Calculated properties

At the DFT-HSE06 level, BeCd3O4 in No. 31 shows a calculated widest gap near the Fermi level of 1.841 eV and a calculated gap between filled and empty levels of 1.841 eV. According to PET-OMat-S (machine-learned potential), MgSc4Ag in No. 123 has a formation energy of -0.08 eV/atom. At the DFT (LDA) level, Y3Ni2Si2 (010) in No. 71 (10.1 Å film) shows a density of states within about 0.2 eV of the Fermi level of 1.006 states/eV per atom. At the DFT-r2SCAN level, a film with its surfaces parallel to the (100) planes of Pd2In3 (about 11 Å thick, with Tl for the outermost In) shows a density of states within about 0.2 eV of the Fermi level of 0.333 states/eV per atom. At the DFT-r2SCAN level, a neutral Ga vacancy (site 1 of 5) in Ga7AlSb8 in Pmm2 (32-atom cell) shows a calculated widest gap near the Fermi level of 0.464 eV and a calculated gap between filled and empty levels of 0.000 eV. According to SCAN+rVV10, Ga3Al2P4Sb (11-20) in No. 160 (5.9 Å film) has an ionization potential of 5.32 eV. At the GW (G0W0@HSE06) level, neutral Al_In (site 1 of 3) in In3Ga4AlAs8 in No. 38 (32-atom cell) shows a calculated widest gap near the Fermi level of 1.251 eV and a calculated gap between filled and empty levels of 1.251 eV. According to DFT-r2SCAN, neutral V_Te (site 2 of 3) in Pb4GeTe5 in No. 12 (30-atom cell, from the pure elements) has a formation energy of 2.25 eV. At the DFT-r2SCAN level, indium(III) nitride (10-10) (9.2 Å film) shows a mean distance to the nearest neighbour of 2.099 Å, a distance between the film's outermost nuclei of 7.177 Å and a shortest distance between two atoms of 2.045 Å. According to DFT-r2SCAN, Mg7HgS2Te6 in No. 6 has a calculated band gap of 1.54 eV. At the DFT-HSE06 level, Ta5Mo in No. 12 (remark: doubtful: it includes the strain energy of another functional's geometry) shows a formation energy of -0.08 eV/atom. According to DFT-HSE06, neutral Sb_Co in RhCo3Sb12 in No. 148 (32-atom cell) has a calculated gap between filled and empty levels of 0.000 eV. According to DFT-r2SCAN, Ga_Si (site 7 of 12) in SnSi6 in No. 160 (2.08% Ga) has a calculated gap between filled and empty levels of 0.000 eV. At the DFT-HSE06 level, Ta4Ru (110) in No. 87 (5.1 Å film) (remark: doubtful: it includes the strain energy of another functional's geometry) shows a surface energy of 3.50 J/m2. At the HSE06@PBE level, a sheet of In3GaSe2S2 in Pm (2 layers) (remark: doubtful) shows an electron affinity of 4.45 eV. At the DFT-PBEsol level, the (001) surface of GeSiO4 in P21/c (7.0 Å film) shows a calculated smallest direct gap of 2.838 eV. According to DFT-r2SCAN, neutral V_P (4-fold site) in Y2MnNi4P3 in No. 115 (40-atom cell, from the pure elements) has a formation energy of 4.02 eV. In the lab, ZrPd2In (Heusler, Fm-3m) shows a band gap of 0 eV (a metal, no gap). According to vdW-DF3-opt2, ZrPd2In in No. 123 has a calculated band gap of 0.00 eV. At the HSE12s level, potassium metathioborate (11-20) in No. 167 (7.8 Å film) shows a calculated band gap of 3.89 eV. According to DFT-HSE06, the (001) surface of NaP in P212121 (15.1 Å film) has an electron affinity of 1.20 eV. According to r2SCAN+D3(BJ)-ATM, thortveitite-type scandium pyrogermanate (110) (5.1 Å film) has an ionization potential of 7.45 eV. According to DFT-r2SCAN, CdPt2Ga in Fmmm has a volume of 15.9 Å³/atom. At the DFT-r2SCAN level, CaCo2Sn2 (101) in No. 139 (11.7 Å film) shows a work function of 4.19 eV. At the r2SCAN+SOC level, Y2ScN3 (11-20) in No. 164 (10.0 Å film) shows an electron affinity of 2.11 eV. According to DFT-PBEsol, the (11-20) surface of MgSnCoF6 in P312 (8.0 Å film) has a largest spin moment on one atom of 2.596 μB. At the HSEsol level, the (110) surface of Ra2LaOsO6 in Fm-3m (12.2 Å film) (remark: not the ground state) shows a magnetic moment of 0.30 μB/atom. At the optB88-vdW level, WPt2Ni2 in C2/m (remark: doubtful: it includes the strain energy of another functional's geometry) shows a formation energy of -0.22 eV/atom. At the DFT (LDA) level, neutral V_Sc (8-fold site) in Sc5Si3 in No. 193 (32-atom cell, Si-rich) (remark: doubtful: it includes the strain energy of another functional's geometry) shows a formation energy of 1.88 eV. According to DFT-PBEsol, RuNi2Cu in No. 187 has a volume of 11.5 Å³/atom. At the DFT-r2SCAN level, neutral V_Au in Ba2CaAu in No. 123 (32-atom cell) shows a mean outward shift of the defect site's first shell of neighbours of 0.058 Å and a largest shift of a host atom of 0.058 Å. According to DFT-PBEsol, Sr4AlGaTe8 in No. 6 has a formation energy of -1.06 eV/atom. At the SG4 level, Ni_Pd (13-fold site) in Pd2Bi in No. 189 (1 in 18) shows a density of states within about 0.4 eV of the Fermi level of 0.511 states/eV per atom.